{"formula": "Cd₂TeO₅", "sg": "C2/c", "xc": "HSE06 hybrid DFT", "computed bandgap energy [eV]": 2.29}
{"formula": "barium aluminum nitride (Ba₃AlN₃)", "sg": "P6₃/m", "xc": "r2SCAN meta-GGA", "total magnetic moment per atom [μB/atom]": 0.00}